{"compound": "Tl5Fe8Te10", "space_group": "I4/m", "method": "r²SCAN", "magnetic moment per atom [Bohr magnetons per atom]": 0.00}
{"compound": "Tl2Sr2Pb2Mg3Ge4Se16", "space_group": "I-42d", "method": "HSE", "magnetic moment per atom [Bohr magnetons per atom]": 0.00}